compound & space group & case & theory & remark & result \\
\hline
Mg$_2$Ni$_3$Si Laves phase & - & neutral antisite Ni on the Si sublattice, 24-atom host supercell, chemical potentials taken from the elemental phases & BLYP & doubtful: it includes the strain energy of another functional's geometry & ΔE$_f$ 1.1 eV \\
Cd$_3$SnS$_4$ & P4/mmm & Sb-for-S substitution (next to 5 Cd and 1 Sn), substituted fraction x = 1/16 & LDA & - & DOS within ~0.4 eV of E$_F$ 0.156 states/eV per atom \\